Calculated properties

| compound | symmetry | case | functional | result |
|---|---|---|---|---|
| monoclinic LiPS | No. 11 | - | rVV10 | lowest optical phonon frequency at Γ (imaginary shown as negative) 79.09 cm⁻¹ |
| WMo3Se4Te4 | P3m1 | +3.38% shear strain between [1-100] and [11-20] | revPBE0+SOC | theoretical minimum direct band gap 1.133 eV |